Q: What does r2SCAN+D3(BJ) give for monoclinic InSb3SeTe5 (Pm, No. 6) (remark: without LO-TO splitting)?
A: The highest-frequency Γ mode without LO–TO splitting is 179 cm^-1.